* cubic PdCu$_{3}$ (110) on antifluorite Na$_{2}$Te (110), fit 2: r2SCAN+rVV10 shortest interatomic distance across the interface 2.61 Å, interface dipole barrier 0.970 eV
* NH$_{4}$Li$_{3}$CaLu$_{3}$BeF$_{17}$ (space group R3): HSE theoretical minimum direct band gap 9.04 eV